Simulation summary

Task: estimate the r²SCAN result for GaN (000-1) with a Mg2Cu overlayer.
Answer: interfacial energy per unit area (γ_int) 1.10 J m-2